DFT results

Within mBEEF, Ag2BaSiS3Se (space group P21) (remark: doubtful: it includes the strain energy of another functional's geometry) is found to have an energy difference ΔE with respect to the Cm ordered configuration of 0.086 meV atom⁻¹.